r2SCAN+U+rVV10 gives Ni(NH3)2Br2 (space group C2/m) a field gradient Vzz (Ni) of -13.7 ×10²¹ V/m², a field gradient's asymmetry (Ni) of 0.01, a quadrupole coupling size (Ni) of 53.8 MHz, a highest NQR line (Ni) of 26.9 MHz, a field gradient Vzz (N) of -5.03 ×10²¹ V/m² and a field gradient's asymmetry (N) of 0.06.
r2SCAN+rVV10 predicts that orthorhombic BaSrCa2S4 (space group No. 74) has a field gradient Vzz (Ba) of 3.67 ×10²¹ V/m², a field gradient's asymmetry (Ba) of 0.44, a quadrupole coupling size (Ba) of 21.0 MHz, a highest NQR line (Ba) of 10.8 MHz, a field gradient Vzz (Sr) of 1.69 ×10²¹ V/m² and a field gradient's asymmetry (Sr) of 0.50.